| Compound | Symmetry | Case | Theory | Remark | Result |
|---|---|---|---|---|---|
| bare CoSi2(111), ending in a Si-Co-Si trilayer | - | N atom (bonded to 2 Si and 2 Co of the surface) of reacted NF3 (split into N (on Co and Si) and 3 × F (on Si)), coverage 0.91 per nm² | r²SCAN on r²SCAN+rVV10 geometries | other products may be lower | atoms-in-molecules (AIM) charge on N in the ground state -1.94 e; net Bader charge of the core-ionized nitrogen atom, core-hole charge included -1.59 e; ΔN_Bader of the adsorbate (core-hole state minus ground state, overestimates charge transfer) 0.64 |
| (0001)-oriented α-quartz (SiO2) with 9.7 × 10¹⁴ geminal surface hydroxyls per cm² | - | etch step (*O)SiCl3 + HCl(g) + H2O(g) → *OH + H2O(g) + SiCl4(g) (HCl breaking the last Si-O back bond, with H2O as the proton's relay; once the site has reacted with 1 HCl), cell area 1.44 nm² | HSE06-D3(BJ)//r²SCAN+rVV10 with a CCSD(T) cluster correction | r2SCAN+rVV10 missed its lab check on barriers; a lower adsorbed state, with the proton already passed, may exist | forward barrier from the adsorbed state 1.34 eV |
| amorphous In-Ga-Zn oxide (In:Ga:Zn = 2:1:1) | - | O atom (of a hydroxyl; neighbours Zn at 2.04 Å (which has 4 O), In at 2.14 Å (6 O), Ga at 2.18 Å (5 O); H at 1.022 Å; 1.02 Å from the defect) at interstitial H (charge +1; as a hydroxyl; nearest metals Zn at 2.4 Å, Ga at 2.5 Å, In at 2.6 Å, In at 2.7 Å and In at 2.7 Å) | LAK with a full core hole on r²SCAN geometries | such values missed their lab check; a learned potential made the glass | O K-edge absorption onset shift relative to the same atom without the defect 1.83 eV; shift in the center of gravity of the O K-edge absorption relative to the same atom without the defect 0.94 eV |
| aqueous oxidation of the Si-H bond of Si(SiH3)(PH2)(OH)-H (a cluster model of silicon with phosphorus) by H2O2 | - | 1 M etchant, +3 explicit H2O, multi-step oxidation | PBE0-D3(BJ)/SMD//B3LYP-D4 | this method missed its lab check; in ωB97M-V/SMD it lies below a neighboring minimum, so is no barrier from that side | Gibbs energy of activation for TS1 measured from the separated reactants (Si-O formation and H transfer, 25 °C) 67.5 kJ/mol |
| gas-phase dissociative ionization e⁻ + SiH2(OEt)2 → SiH(OEt)2⁺ + H + 2 e⁻ | - | - | PBE0-D3(BJ)//ωB97X-D3(BJ) | not checked against measurements | thermochemical threshold Eth(0 K) 10.06 eV |
| hydroxyl-bearing (111) face of In2O3 (bixbyite structure) with 3.4 OH per nm² in bridging sites | - | band of the antisymmetric Hf-Cl stretch of Cl bonded to Hf (mixed with the skeletal bend at In bonded to six O; the higher in wavenumber of 2 such; one mode per cell) at the reacting site after the step O-H* + HfCl4 → O-HfCl3* + HCl, 1.8 nm² surface cell | r²SCAN+rVV10 | the product may have lower forms; less sure, as it couples to atoms that were held | proportion of the band due to the named motion 43 % |
| Rb2LaNb2O7 | Cmcm | r2SCAN structure, axes c < b < a | PBEsol + Boltzmann transport with a constant mean free path | not checked against measurements | transverse ordinary magnetoresistance Δρ/ρ0 (three-axis mean, B × mean free path = 100 T·nm) 0.54 %; transverse ordinary magnetoresistance Δρ/ρ0 (three-axis mean, B × mean free path = 1000 T·nm) 31 %; orbital LMR at B × MFP = 100 T nm (mean of three axes) 0.88 %; orbital LMR at B × MFP = 1000 T nm (mean of three axes) 25 % |
| Ta2Si | I4/mcm | jump of one host Ta atom into a neighboring Ta vacancy, 3.26 Å jump with fractional vector 0.5, 0.17, 0 | PBEsol | not checked against measurements | saddle-point energy relative to the initial state 4.44 eV |